First-principles data

amorphous SiO2 surface carrying 4.1 × 10¹⁴ OH/cm², band of the Si-O stretch of OH bonded to Si (mixed with the Si-O stretch of O bonded to Hf and Si; the higher in wavenumber of 2 such; one mode per cell) at the reacting site after the step O-H* + O-HfBr3* → (O)2HfBr2* + HBr (earlier: HfBr4 binds at O-H and loses Br as HBr), cell area 1.5 nm²; PBEsol (remark: one small patch, and a learned potential made the glass; the product may have lower forms); mean internuclear distance r of the bonds taking part in the stretch 1.607 Å
amorphous Al2O3 surface carrying 7.2 × 10¹⁴ OH/cm², band of the antisymmetric Al-O stretch of O bonded to three Al and Hf (mixed with the motion of the slab's own bonds; one mode per cell) at the reacting site after the step O-H* + HfCl4 → O-HfCl3* + HCl, cell area 1.1 nm²; rev-vdW-DF2 (remark: one small patch, and a learned potential made the glass; other bonds also changed, which the equation doesn't show; the product may have lower forms); mean internuclear distance r of the bonds taking part in the stretch 1.867 Å
uncovered (110) face of molybdenum, band of the symmetric Si-C stretch of CH3 bonded to Mo and Si (one mode per cell) at the reacting site before the step Cl* + SiMe3* → SiMe3Cl (earlier: SiMe3Cl dissociates at its bond to Cl), cell area 1.1 nm²; r2SCAN+rVV10; mean internuclear distance r of the bonds taking part in the stretch 1.917 Å; Cartesian force constant of the bonded pair projected onto the bond axis 10.0 eV/Å²
β-Si3N4(0001) with 6.0 NH2 and 6.0 NH per nm², band of the symmetric N-H stretch of weakly hydrogen-bonded NH2 bonded to Hf and Si (one mode per cell) at the reacting site before the step N-Hf(NH2)(NMe2)2* + NH3 → N-Hf(NH2)2(NMe2)* + HNMe2 (earlier: Hf(NMe2)4 binds at N-H and loses NMe2 as HNMe2, then NH3 replaces the grafted group's NMe2 with NH2, releasing HNMe2), 1.5 nm² cell; PBEsol; mean internuclear distance r of the bonds taking part in the stretch 1.027 Å
uncovered (0001) face of ruthenium, band of the Mo-F stretch of F bonded to Mo and Ru (mixed with the skeletal bend at Mo bonded to five F and three Ru; skeletal bend at Ru bonded to F and 9 Ru; the lower in wavenumber of 2 such; one mode per cell) at the reacting site after the step MoF6 → MoF5* + F*, cell area 1.0 nm²; PBEsol (remark: the product may have lower forms); mean internuclear distance r of the bonds taking part in the stretch 2.105 Å
slab of Si(001) with an otherwise unterminated 2×1 surface, band of the Si-Cl stretch of Cl bonded to Si (one mode per cell) at the reacting site before the step Cl* + H* → HCl(g) (at neighbouring atoms of two dimers in one row (Si-Cl and Ge-H)), cell area 2.4 nm²; rev-vdW-DF2; mean internuclear distance r of the bonds taking part in the stretch 2.099 Å
amorphous InGaZnO4 surface carrying 6.9 × 10¹⁴ OH/cm², band of the symmetric Mo-O stretch of O bonded to Mo (one mode per cell) at the reacting site after the step O-H* + MoO2Cl2 → O-MoO2Cl* + HCl, cell area 1.2 nm²; PBEsol (remark: one small patch, and a learned potential made the glass; the product may have lower forms); mean internuclear distance r of the bonds taking part in the stretch 1.700 Å